Calculated properties

Task: estimate the r²SCAN result for Nb2Mo2CN3 (P2/m).
Answer: cell length a 5.104 angstrom, b lattice parameter 2.945 angstrom, unit cell dimension c 5.518 angstrom, mass density 8.643 g/cm^3, avg. NN distance r_NN 2.178 angstrom and conventional unit cell angle β 90.44 °

Q: What does r²SCAN give for Cs-site Rb (18-fold site) in Cs₂PdBi₂ intermetallic (C2/c) (1 in 12)?
A: The cell length a is 7.728 angstrom, the b lattice parameter is 15.34 angstrom, the unit cell dimension c is 7.005 angstrom, the average distance from the dopant site to its 18 nearest neighbors is 4.413 angstrom and the per-atom volume change ΔV/V_0 is -0.556 %.

Task: estimate the r²SCAN result for Zn substituting for Al (4-fold site) in LuAl3C3 (P63/mmc) (16.7% Zn).
Answer: cell length a 3.395 angstrom, average distance from the dopant site to its 4 nearest neighbors 2.094 angstrom and per-atom volume change ΔV/V_0 0.421 %

Task: estimate the r²SCAN result for Cd-site Cu in cadmium mercury sulfide Cd₃HgS₄ (P4̄3m) (1 in 12).
Answer: cell length a 5.851 angstrom, average distance from the dopant site to its 4 nearest neighbors 2.305 angstrom and per-atom volume change ΔV/V_0 -2.439 %

Q: What does r²SCAN give for Zr6ZnSb2 (P-62m)?
A: The cell length a is 7.700 angstrom, the unit cell dimension c is 3.851 angstrom, the mass density is 7.191 g/cm^3, the avg. NN distance r_NN is 2.866 angstrom and the mean interatomic distance between antimony and its 9 nearest neighbouring atoms is 3.012 angstrom.

Q: What does r²SCAN give for Pd-site Mg in palladium boride Pd₂B (Pnnm) (1 in 16)?
A: The cell length a is 4.648 angstrom, the b lattice parameter is 5.253 angstrom, the unit cell dimension c is 3.160 angstrom, the average distance from the dopant site to its 3 nearest neighbors is 2.408 angstrom and the per-atom volume change ΔV/V_0 is 1.319 %.

Task: estimate the PBEsol result for Ru-site Mn (next to 8 Al, 1 Ni and 5 Ru) in TaRu₃Ni₃Al₅ intermetallic (P4mm) (1 in 12).
Answer: cell length a 2.984 angstrom, unit cell dimension c 17.41 angstrom, average distance from the dopant site to its 14 nearest neighbors 2.739 angstrom and per-atom volume change ΔV/V_0 -0.323 %

Task: estimate the r²SCAN result for Ba-site K in BaCuP₂O₇ (P1̄) (1 in 4).
Answer: cell length a 5.175 angstrom, b lattice parameter 7.417 angstrom, unit cell dimension c 7.643 angstrom, average distance from the dopant site to its 10 nearest neighbors 2.928 angstrom and per-atom volume change ΔV/V_0 -0.635 %

Task: estimate the r²SCAN result for the indium gallium aluminum antimonide In₂Ga₃Al₃Sb₈ (P1).
Answer: cell length a 4.406 angstrom, b lattice parameter 7.646 angstrom and unit cell dimension c 15.18 angstrom

Experiment gives Bi2Se3 (R-3m) a = 4.138, c = 28.64 Å.
Q: What does r2SCAN+rVV10 give for rhombohedral Bi₂Se₃?
A: The cell length a is 4.144 angstrom and the unit cell dimension c is 29.39 angstrom.

Task: estimate the HSE06 result for O-site N (site 3 of 3) in Mg₃Pb₃P₂TeO₁₄ (P321) (1 in 28).
Answer: cell length a 8.484 angstrom, unit cell dimension c 5.223 angstrom, average distance from the dopant site to its nearest neighbor 1.661 angstrom and per-atom volume change ΔV/V_0 1.357 %

Task: estimate the HSE06 result for MgSnSi₂O₆ (C2/c).
Answer: cell length a 10.69 angstrom, b lattice parameter 9.735 angstrom, unit cell dimension c 5.449 angstrom, mass density 3.671 g/cm^3, avg. NN distance r_NN 1.702 angstrom and conventional unit cell angle β 109.6 °

When TeSeO4 (Cc) is measured, the density is 4.927 g/cm³ (X-ray diffraction).
Q: What does HSE06 give for TeSeO₄ (Ima2)?
A: The cell length a is 6.729 angstrom, the b lattice parameter is 12.68 angstrom, the unit cell dimension c is 4.518 angstrom, the mass density is 4.663 g/cm^3, the avg. NN distance r_NN is 1.760 angstrom and the mean interatomic distance between selenium and its 3 nearest neighbouring atoms is 1.704 angstrom.

Q: What does HSE06+D3 give for La-site Y in LaH₂I (P3̄m1) (25% Y)?
A: The cell length a is 4.026 angstrom, the unit cell dimension c is 11.43 angstrom, the average distance from the dopant site to its 7 nearest neighbors is 2.384 angstrom and the per-atom volume change ΔV/V_0 is -3.622 %.

Task: estimate the r²SCAN result for Si2GeN4 (P21/m).
Answer: cell length a 7.726 angstrom, b lattice parameter 2.960 angstrom and unit cell dimension c 7.762 angstrom

Task: estimate the r²SCAN result for Al-site In in tantalum aluminum silicide Ta₅AlSi₂ (Fmmm) (1 in 4).
Answer: cell length a 9.366 angstrom, b lattice parameter 9.371 angstrom, unit cell dimension c 11.93 angstrom, average distance from the dopant site to its 10 nearest neighbors 2.854 angstrom and per-atom volume change ΔV/V_0 0.974 %